| formula | symmetry | method | magnetization M [μB per atom] |
|---|---|---|---|
| hexagonal AgBaAs | P-6m2 | DFT-r2SCAN | 0.0 |